Simulation summary

compound; symmetry; method; remark; result
tetragonal GePPd5; P4/mmm; PBEsol; without LO-TO splitting; ω_max(Γ) 347 cm^-1
monoclinic CuIn2Sn; Pm; MS-B86bl; -; "DOS within ~0.2 eV of E_F 0.347 states/eV per atom; mean Fermi velocity ⟨v_F⟩ 9.259 10⁵ m/s"